DFT results

r²SCAN predicts that BaHgO2 (space group P6322) has a net magnetization of 0.00 μ_B/atom. PBE gives Ni7Mo (space group Fm-3m) a net magnetization of 0.21 μ_B/atom. PBE predicts that Pd9Ca2B5 (space group P3m1) has a net magnetization of 0.00 μ_B/atom. r²SCAN gives RuMnLaO6 (space group P312) a net magnetization of 0.00 μ_B/atom. r²SCAN gives ThGeSb (space group P4/nmm) a net magnetization of 0.00 μ_B/atom. r²SCAN predicts that Ru3B2 (space group P6_3/mmc) has a net magnetization of 0.05 μ_B/atom. r²SCAN gives TaLiN2 (space group I4_1/amd) a net magnetization of 0.00 μ_B/atom. r2SCANh predicts that AlMg2CuSe4 (space group I-4) has a net magnetization of 0.00 μ_B/atom. r2SCAN+U predicts that CoO (space group P63/mmc) has a net magnetization of 0.00 μ_B/atom. r²SCAN predicts that Ni2AgCl7 (space group P-3) has a net magnetization of 0.20 μ_B/atom. r²SCAN predicts that PtBi2 (platinum dibismuthide) (space group Pnnm) has a net magnetization of 0.00 μ_B/atom. r²SCAN gives Np4Rb3O13 (space group Cmcm) a net magnetization of 0.00 μ_B/atom. r2SCAN+rVV10 predicts that VMn (space group Pm-3m) has a net magnetization of 0.10 μ_B/atom. r2SCAN+rVV10 predicts that RbZn2GaAs3 (space group P42/mmc) has a net magnetization of 0.00 μ_B/atom. r²SCAN predicts that KLiBe2As2 (space group P4mm) has a net magnetization of 0.00 μ_B/atom. r2SCAN+rVV10 predicts that HgNa2S2 (space group I4/mmm) has a net magnetization of 0.00 μ_B/atom. r2SCAN+rVV10 predicts that Cu2BaTe2 (space group Pnma) has a net magnetization of 0.00 μ_B/atom. r²SCAN gives CuBiSe2 (space group R-3m) a net magnetization of 0.00 μ_B/atom. r²SCAN gives D022 Mn3Ge a net magnetization of 0.29 μ_B/atom. In the lab, it shows a saturation moment per atom of 0.23 μB (D0_22, 298 K, composition Mn3.4Ge). r2SCAN+U predicts that Cr3Mn2LiO8 (space group R3m) has a net magnetization of 0.50 μ_B/atom. r²SCAN gives Co5Zr (space group P6/mmm) a net magnetization of 1.24 μ_B/atom. PBE gives orthorhombic iron diselenide a net magnetization of 0.00 μ_B/atom. r²SCAN predicts that Ta5Ni2Ge3 (space group P21/m) has a net magnetization of 0.00 μ_B/atom. r2SCAN+rVV10 predicts that H2S3Cl3F3 (space group P1) has a net magnetization of 0.00 μ_B/atom.